| formula | case | method | remark | Mn 2p3/2 BE (vs. E_vac of the adsorbate-free surface, one-point calibration to experiment) [eV] |
|---|---|---|---|---|
| silicon (100) surface in the 2×1 reconstruction with one hydrogen atom bonded to each dimer atom | Mn atom (in C5H5Mn; bonded to 5 C, and to Si of the surface) of the adsorbed product of the step Si-H* + MnCp2 → Si-Mn(C5H5)* + CpH, at a coverage of 0.85/nm² | PBEsol ΔSCF on r²SCAN+rVV10 geometries | its lab check passed, but had no case like this; its calibration, in a metal, may not carry over; the product may have lower forms; less sure, as electrons probably drifted into a level that the hole pulls down; about the mean of a spin-split line; less sure for a transition metal in a compound | 645.13 |